compound; symmetry; theory; remark; net magnetic moment [μB/atom]
RbZr2Au3Ga3; P-6m2; r²SCAN+rVV10; -; 0.0
Ca4Nb2O9; P-3c1; r2SCAN; -; 0.0
lanthanum strontium aluminate; I4mm; r2SCAN; -; 0.0
NbNi2Te3; P21/m; r²SCAN+rVV10; -; 0.0
ordered In0.75Al0.25N; Pmn2_1; r2SCAN; -; 0.0
Na9Ir8O24; R-3; r2SCAN; the magnetic order is undecided; 0.0
Tl3Cu2AlMo4O16; I-42d; r²SCAN+U; -; 0.0
LiNiGe; P63/mmc; r2SCAN; -; 0.0
thallous tungstate; P-1; r²SCAN+U; -; 0.0
zinc antimonite; Pbcn; r²SCAN+rVV10; -; 0.0
TiCo6Al; Fm-3m; r2SCAN; -; 0.9
In4N3F3; I2_13; HSE06; -; 0.0
Pd16SiBi7; I4/mmm; r2SCAN; -; 0.0
GeAs2O7; P2_1; r²SCAN+rVV10; -; 0.0
Sc2Ni3ZnSb3; P3m1; r²SCAN+rVV10; -; 0.0
Sc2NCl2; R-3m; r²SCAN+rVV10; the magnetic order is undecided; 0.1
CuSc3SiS7; R-3; r2SCAN; -; 0.0
Zr2CSb2; P63/mmc; r2SCAN; -; 0.0
ordered CaHf0.5Ti0.5O3; P2_1/c; PBE0; -; 0.0
ZrAuGa; F-43m; r2SCAN; -; 0.0
Cu2AuSbSe4; I-42m; r²SCAN+rVV10; -; 0.0
ThZr2Te; P42/n; r2SCAN; -; 0.0
Rb2CaSnO4; Pnnm; r²SCAN+rVV10; -; 0.0
TiWSiO4(PO4)2; P-1; r²SCAN+U+rVV10; -; 0.0